Calculated properties

With DD-PBE0 on HSE06 geometries, we obtain for a Cr atom occupying an Al lattice site (CrAl) in alpha-Al2O3 (charge -1, spin 2, about C1 symmetry, nucleus: O with 3 Al at 1.80 to 1.92 Å and 1 Cr at 2.20 Å, 2.2 Å from the atom with the most spin) an isotropic ¹⁷O hyperfine coupling a of -11.9 MHz, an axial ¹⁷O hyperfine coupling b (A∥ = a + 2b) of -1.55 MHz, a quadrupole coupling eQVzz/h of ¹⁷O of 2.91 MHz and a net spin on the atom (in its Voronoi cell) of 0.054 electrons.
With PBEsol on r2SCAN geometries, we obtain for vacancy-mediated migration of Sc in WSi2 [I4/mmm, no. 139] (substitutional on the W site, paired with V_W) (remark: the same calculation in r2SCAN missed its lab check; may not be converged with the cell's size; an upper bound) an activation energy of diffusion at a fixed vacancy concentration of 6.62 eV.
Calculations on oxidation of the Ge-Ge bond of cluster-model germanium, GeH(OH)2-GeH3, by H2O2 with added HF in water (3 additional explicit water molecules, 1 M preassociated etchant, stepwise oxidation) with ωB97M-V/SMD//B3LYP-D4 (remark: this method missed its lab check; ωB97M-V's barriers for Ge and SiGe are far above those from measured etch rates) yield a Gibbs energy barrier at 25 °C (largest rise from the reactants or any minimum reached first) of 116.0 kJ/mol and a log10 of the Eyring rate per bond in s⁻¹ (25 °C, 1 mol/L of preassociated etchant) of -7.5.
With DFT-r2SCAN, we obtain for the Be-vacancy pair (BeAl–VN) in AlN (defect charge of +2) a Bader charge of N (one atom 2.1 Å from the defect's centre) of -2.41 e, a Bader charge of N (mean over 2 atoms 2.2 Å from the defect's centre) of -2.41 e, a Bader charge of Al (mean over 2 atoms 2.9 Å from the defect's centre, the lower in value of 2 sorts there) of 2.33 e, a Bader charge of Al (one atom 2.9 Å from the defect's centre, the higher in value of 2 sorts there) of 2.40 e, a Bader charge of Al (mean over 2 atoms 3.1 Å from the defect's centre) of 2.40 e and a Bader charge of Al (one atom 3.2 Å from the defect's centre) of 2.37 e.
Calculations on the reaction Ru(CH2CHCH2)2(cod)* → Ru(CH2CHCH2)(CH2CCH2)(cod)* + H* on Ru(0001) precovered with 7.5 CO per nm² (1.59 nm² cell, cod: 1,5-cyclooctadiene) with rev-vdW-DF2 yield a C-H distance in the transition state (breaking bond) of 1.64 Å, a magnitude of the transition state's imaginary frequency (rigid slab) of 876 cm-1, a net Bader charge on the adsorbate in the transition state of 0.28 e and a zero-point correction to the forward barrier of -0.15 eV.
With HSE06 + one-dimensional multiphonon theory, we obtain for a Ge atom occupying a B lattice site (GeB) in cubic BAs (spin magnetic moments of 0 and 1 μB in charge states +1 and 0, respectively) (remark: other routes probably dominate; such values missed their lab check badly, and real capture can be far faster) a direct multiphonon capture cross-section at 300 K (electron capture at charge +1) of 9.9e-15 cm², a direct multiphonon capture cross-section at 150 K (electron capture at charge +1) of 2.2e-14 cm², a direct multiphonon capture cross-section at 450 K (electron capture at charge +1) of 6e-15 cm², a direct multiphonon capture coefficient at 300 K (electron capture at charge +1) of 2e-07 cm³/s and an activation energy of the capture cross-section near 300 K (electron capture at charge +1) of -0.03 eV.
Calculations on an O atom (bonded to 1 Ga and 2 Zn; 3.84 Å from the defect) at an O vacancy (charge +2; the missing O was bonded to 3 Ga; nearest metals Ga at 1.6 Å, Ga at 2.1 Å, Ga at 2.7 Å, Ga at 2.7 Å and In at 3.2 Å) in amorphous InGaZnO4 quenched at 3 K/ps with HSE06 on r2SCAN geometries (remark: such values missed their lab check; a learned potential made the glass; includes a lasting rearrangement of the glass) yield a quadrupole coupling C_Q of ¹⁷O of 3.24 MHz.
Calculations on fcc Cu Σ9 (114)[1-10] symmetrical tilt grain boundary with Pd impurity (Γ = 1/1.08 atoms/nm²) with RPBE (remark: the same calculation in r2SCAN missed its lab check) yield a segregation energy from a substitutional site in bulk Cu (negative if bound) (most stable site) of -0.25 eV.
With PBE0-D3(BJ)//ωB97X-D3(BJ), we obtain for the gas-phase dissociative electron attachment e⁻ + P(NH2)(OtBu)2 → P(NH2)(OtBu)⁻ + OtBu (remark: not checked against measurements) a thermochemical threshold energy at 0 K of 3.24 eV.
Calculations on K at the Ti position in titanium disilicide [Fddd, #70] (rich limits from the elemental reference phases or the onset of spontaneous vacancy formation, neglecting secondary compound phases) with optB86b-vdW on r2SCAN geometries (remark: not checked against measurements) yield a solution energy (Ti-rich, K from bulk K) of 7.04 eV and a solution energy (Si-rich, K from bulk K) of 5.39 eV.
With PBEsol on HSE06 geometries, we obtain for a Ta atom occupying a Si lattice site (TaSi) in 4H-SiC (4H polytype, charge 0, spin 1/2, on the quasi-cubic site of Si, about C1 symmetry, nucleus: Si with 4 C at 1.86 to 1.91 Å, 3.04 Å from the atom with the most spin) (remark: not fully relaxed) a net spin on the atom (in its Voronoi cell) of 0.022 electrons.
With TASK, we obtain for an O vacancy with added H near the interface of GeO2 on Ge(001) (0.4 Å into the amorphous GeO2 from interface 1) (remark: one site in one model; shallow levels aren't counted; the passivant doesn't stay bonded at the defect) a stable charge with the Fermi level at the VBM of Ge of 1 e and a stable charge with the Fermi level at the CBM of Ge of -1 e.